Simulation summary

Ti3WSi4 [Pmmm, No. 47]
functional: PBEsol
N(E) within ~0.2 eV of EF: 0.553 states/eV per atom